Calculated properties

[r²SCAN] LiYPb in P63mc: shear elastic modulus = 45 GPa, Young's modulus (Y) = 105 GPa
[r²SCAN] CuCo3S4 in I-42m: crystallographic density D_x = 4.41 g/cm³, signed distance to the hull of all other phases (positive above) = 26 meV/atom, cohesive energy of the solid = 4.19 eV/atom, electronic density of states at the Fermi level N(E_F) = 0.43 per eV per atom
[r2SCAN+rVV10] Li2MgSiSe4 in P-42c: net magnetization = 0.00 μB/atom
[r²SCAN] Co2CuGe2 in Pmma: r²SCAN-calculated μ_0M_s = 0.16 T
[HSE06] ordered CsAuI0.5Cl2.5 in I4mm: computed band-gap energy = 1.29 eV
[r²SCAN] RbTl2Al2F9 in P4bm: volume per atom = 14.7 Å³/atom
[HSE06] ZnMoN2 in R3m: computed band-gap energy = 0.22 eV
[r²SCAN] GdPt2Ge2 in P21/c: max. atomic moment = 7.08 Bohr magnetons, magnetization = 0.00 T, Fermi-level spin polarization magnitude = 0.0 %, energy by which FM order is favored over the best competing order = -3 meV per magnetic atom
[r²SCAN] Li2AuSn in F-43m: formation energy from the elements = -0.55 eV/atom
[a fit to the RPA's screening (on r2SCAN's bands)] Cd2P2Se6 in R-3: reciprocal screening length = 1.21 Å⁻¹
[HSE06] Fe2Ge2O7 in C2/m: max. atomic moment = 4.01 Bohr magnetons, magnetization = 0.00 T, energy by which FM order is favored over the best competing order = -47 meV per magnetic atom
[r2SCAN+rVV10] Rb2K7Cl11 in P2/m: volume per atom = 33.1 Å³/atom
[r²SCAN] CsBaFe2O3N in P-1: crystallographic density D_x = 5.32 g/cm³, cohesive energy of the solid = 4.75 eV/atom
[r²SCAN] BaHgO2 in P63/mmc: computed direct gap E_g^dir = 3.28 eV
[r²SCAN] Cs3(N3)Te in Cm: volume per atom = 40.0 Å³/atom
[r²SCAN] GdRhC2 in Amm2: crystallographic density D_x = 8.64 g/cm³, cohesive energy of the solid = 6.57 eV/atom, electronic density of states at the Fermi level N(E_F) = 0.17 per eV per atom